r²SCAN predicts that the copper–vacancy pair moving on the tantalum sublattice in body-centered cubic Ta (path: the lowest for long-range travel) (remark: the same calculation in PBEsol missed its lab check) has a volume of migration, defined as +∂E_m/∂p of 2.3 Å³, a biaxial strain sensitivity of the activation energy for migration, (110) plane, tension positive of -28 meV/% and a change in migration barrier per unit tensile strain, uniaxial stress along [100] of -7 meV/%.
RPBE at r2SCAN's lattice gives a pair made of a zirconium atom occupying a hafnium lattice site and a carbon atom occupying an oxygen lattice site in monoclinic HfO₂ (P2₁/c, monoclinic) (charge +4, at a 3-fold site of O, C1 symmetry, local vibrational mode: the 2nd highest of 3, mainly a stretch of O-C) (remark: its lab check passed, but had no case like this) a harmonic wavenumber ν̃ of 1158 cm⁻¹.
ωB97M-V//ωB97X-D3(BJ) gives the gas-phase DEA reaction e⁻ + CaF → Ca + F⁻ (remark: not checked against measurements) a reaction threshold energy from thermochemistry at 0 K of 2.02 eV.
GGA-PBEsol predicts that Os₂Al₃-type Ru₂Al₃(110) with 3.2 O/nm² at its interface with another Os₂Al₃-type Ru₂Al₃(110) (bottom-to-top order, close-packed directions parallel) (remark: the same calculation in r2SCAN missed its lab check; an idealized interface) has a work of separation W_sep at the weakest plane of 3.50 J/m^2.
GGA-PBEsol gives the band of the bend of CH bonded to two C and Hf (mixed with the rock of CH3 bonded to N; the 3rd highest in wavenumber of 6 such; 2 modes per cell) at the reacting site after the step Si-H* + HfCp(NMe2)3 → Si-Hf(C5H5)(NMe2)2* + HNMe2 on H–Si(100)(2×1) with one Si–H bond per dimer atom (cell covering 1.2 square nanometres) (remark: not checked against measurements; the product may have lower forms) an infrared intensity per cell for polarization perpendicular to the surface of 0.6 km/mol.
optB88-vdW//rev-vdW-DF2 predicts that Mo((CH3)3CN)2Cl2 adsorbed on Mo(110) (remark: the same calculation in rev-vdW-DF2 missed its lab check; some starts fell apart, so it may be short-lived) has an adsorption energy (negative values indicate binding) of -5.54 eV and a formation energy referenced to solid Mo and gas-phase CH₄, NH₃, HCl and H₂ of -0.56 eV.
r2SCAN-D4/SMD//B3LYP-D4 gives Si-N bond scission by aqueous HCl in Si(NH₂)₃-N(SiH₃)₂ (a model cluster for Si3N4) (direct mechanism with no adduct intermediate, 3 additional explicit waters, preformed etchant complex at 1 mol/L) (remark: this method missed its lab check; probably overstates the barrier, as another protonated group would leave first; ωB97M-V's Si-N barriers are far below those from measured etch rates) a Gibbs free energy barrier at 25 °C (largest rise from the reactants or any preceding minimum, including off-path minima) of 171.3 kJ mol⁻¹ and a log10 of the reaction rate per bond in 1/s from the Eyring equation at 25 °C with the preassociated etchant complex at 1 M of -17.2.
r2SCAN+rVV10 gives vacancy-compensated Sc-doped Pca2₁ ZrO₂, Sc on 6.25% of cation sites and vacancies on 1.56% of O sites (in-plane lattice fixed to the polar phase's (001) plane at +1% biaxial strain, most stable orientation of this phase, one Zr₃₀Sc₂O₆₃ special quasirandom structure) a mean net Bader charge of Sc of 2.12 e, a mean net Bader charge of Zr of 2.69 e and a mean net Bader charge of O of -1.35 e.
r2SCAN+rVV10 predicts that one He atom on defective freestanding ML 1H-MoS₂ (single S vacancy in the top plane) has a vibrational zero-point correction to the saddle-point energy for permeation, measured from the free gas of 0.105 eV.
HSE predicts that a copper atom occupying a silicon lattice site in quartz (SiO₂) (P3₂21, trigonal) (net spin moment: 2 μB for charge -1, 1 μB for charge -2) (remark: such energies were too low in their lab check) has a classical (Franck-Condon) emission energy for radiative electron capture at charge -1 of 2.39 eV, a vertical excitation energy from the defect level to the CBM, initial charge state -2 of 4.49 eV, a vertical emission energy for radiative hole capture at charge state -2 of 3.33 eV and a vertical optical transition energy for hole ionization at q = -1 of 5.43 eV.
r2SCAN + Boltzmann transport predicts that CsCl-type IrAl(110) under a thin melt-quenched Al2O3 layer (layer of 49 atoms per nm², mean of 2 samples, 101 Å² surface cell) (remark: this method missed its lab check on pure metals; a learned potential made the layer; a wider cell would probably scatter more) has a 1 − p, with p the Fuchs specularity parameter (0 for specular reflection) of 0.404, a Δρ·d per surface, thick-film limit, averaged over current directions of 17.56 μΩ cm nm, a dρ/d(1/t) per surface in the thick-film limit, J ∥ [001] of 11.73 μΩ cm nm and a dρ/d(1/t) per surface in the thick-film limit, J ∥ [11̄0] of 23.20 μΩ cm nm.
ωB97M-V/C-PCM//B3LYP-D4 with no outer waters and a literature proton hydration energy predicts that the aqueous half-reaction [Cu(C10H12N2O8)]²⁻ + H2O + e⁻ ⇌ [Cu(C10H12N2O8)(H2O)]³⁻ (ligand, in any protonation state: ethylenediaminetetraacetate) (remark: the same calculation in ωB97M-V/SMD missed its lab check) has a standard reduction potential vs. SHE of -0.99 V.